Crystal, Space group, Case, Functional, DOS at E_F [states/(eV atom)]
NiSi, Pnma, "randomly placed Ir atoms on Ni sites, 12.0 per 100 lattice sites, or 24% of the Ni sites", r2SCAN on PBEsol geometries, 0.24